Calculated properties

crystal & symmetry & case & method & remark & result \\
\hline
Ru0.5Co0.5 & P63/mmc & random alloy & r²SCAN & - & enthalpy of mixing 158.2 meV atom⁻¹; regular solution parameter Ω 0.633 eV per shared site; net spin magnetic moment per atom 0.88 Bohr magnetons per atom; mass per unit volume 10.86 g/cc; V/V$_{Vegard}$ − 1 1.9 % \\
In3.5Ga3.5Te10 & R32 & random alloy & r²SCAN+rVV10 & - & enthalpy of mixing 4.9 meV atom⁻¹; regular solution parameter Ω 0.048 eV per shared site; mass per unit volume 5.53 g/cc; V/V$_{Vegard}$ − 1 0.4 % \\
Sc$_{x}$Y$_{1-x}$VO$_{4}$ (x = 0.5) & I4$_{1}$/amd & random solid solution & r²SCAN & - & enthalpy of mixing 10.2 meV atom⁻¹; regular solution parameter Ω 0.245 eV per shared site; mass per unit volume 4.02 g/cc; V/V$_{Vegard}$ − 1 0.1 % \\
Nb$_{x}$Ta$_{1-x}$S$_{3}$ (x = 0.5) & P2$_{1}$/m & random solid solution & r²SCAN+rVV10 & - & enthalpy of mixing -2.6 meV atom⁻¹; regular solution parameter Ω -0.041 eV per shared site; mass per unit volume 5.15 g/cc; V/V$_{Vegard}$ − 1 0.0 % \\
GdV$_{x}$Fe$_{1-x}$O$_{3}$ (x = 0.5) & Pnma & random solid solution & r²SCAN+U & - & enthalpy of mixing 3.6 meV atom⁻¹; regular solution parameter Ω 0.072 eV per shared site; net spin magnetic moment per atom 0.00 Bohr magnetons per atom; mass per unit volume 7.45 g/cc; V/V$_{Vegard}$ − 1 0.0 % \\
AgIn$_{x}$Al$_{1-x}$Te$_{2}$ (x = 0.35) & I$\bar{4}$2d & random solid solution & r²SCAN+rVV10 & - & enthalpy of mixing 2.4 meV atom⁻¹; regular solution parameter Ω 0.042 eV per shared site; mass per unit volume 5.58 g/cc; V/V$_{Vegard}$ − 1 0.0 % \\
ZnSn$_{x}$Si$_{1-x}$P$_{2}$ (x = 0.5) & I$\bar{4}$2d & random solid solution & r²SCAN & - & enthalpy of mixing 18.3 meV atom⁻¹; regular solution parameter Ω 0.293 eV per shared site; mass per unit volume 4.02 g/cc; V/V$_{Vegard}$ − 1 0.0 % \\
CdSn(As$_{1-x}$P$_{x}$)$_{2}$ (x = 0.9) & I$\bar{4}$2d & random solid solution & r²SCAN+rVV10 & - & enthalpy of mixing 1.3 meV atom⁻¹; regular solution parameter Ω 0.029 eV per shared site; mass per unit volume 4.92 g/cc; V/V$_{Vegard}$ − 1 0.0 % \\
Hf$_{x}$Pt$_{1-x}$Se$_{2}$ (x = 0.619) & P$\bar{3}$m1 & random solid solution & r²SCAN+rVV10 & - & enthalpy of mixing 59.0 meV atom⁻¹; regular solution parameter Ω 0.750 eV per shared site; mass per unit volume 7.85 g/cc; V/V$_{Vegard}$ − 1 2.1 % \\
Zr$_{2}$Si$_{0.5}$Co$_{0.5}$ & I4/mcm & random solid solution & r²SCAN & - & enthalpy of mixing 55.1 meV atom⁻¹; regular solution parameter Ω 0.662 eV per shared site; mass per unit volume 6.57 g/cc; V/V$_{Vegard}$ − 1 0.0 % \\
Ge$_{x}$Sn$_{1-x}$Te (x = 0.244) & Fm$\bar{3}$m & random solid solution & r²SCAN+rVV10 & The cell didn't keep the structure that is given, since the atoms of one kind of site moved 0.12 Å together, so its values are those of a distorted form & enthalpy of mixing 5.5 meV atom⁻¹; regular solution parameter Ω 0.060 eV per shared site; mass per unit volume 6.31 g/cc; V/V$_{Vegard}$ − 1 2.2 % \\
LiNb0.875Ta0.125O3 & R3c & random alloy & r²SCAN & - & enthalpy of mixing 0.5 meV atom⁻¹; regular solution parameter Ω 0.025 eV per shared site; mass per unit volume 4.99 g/cc; V/V$_{Vegard}$ − 1 0.0 % \\